Crystal; Space group; System; Functional; Remark; Result
BaVZnF6; P312; -; PBEsol; -; computed E_gap 0.38 eV
Ti2PbO2; I4/mmm; -; HSE06; doubtful: the cell isn't fully relaxed; net magnetic moment μ 0.38 Bohr magnetons per atom
SrMgAgZn; R3m; -; MACE-MPA-0 (machine-learned potential); -; E_form -0.22 eV/atom
ErCoSi; P4/nmm; -; SevenNet-0 (machine-learned potential); -; average volume per atom 17.3 Å^3/atom
Hg4Se3Te; R3m; -2.4% biaxial strain parallel to (11-20); r2SCAN; -; "E(ε) − E(0) 7.587 meV per atom; mean in-plane stress (negative in compression) -1.648 GPa"
Ti2GaC; R-3m; -; PBEsol; -; intrinsic resistivity at 300 K 15.0 μΩ-cm
PtGaGe; F-43m; -; HSE06; -; K_0 131 GPa
Rb2LiAsF6; Fm-3m; -; r2SCAN; doubtful: two programs disagree under PBEsol; lowest optical phonon frequency at Γ (imaginary shown as negative) -137.3 cm-1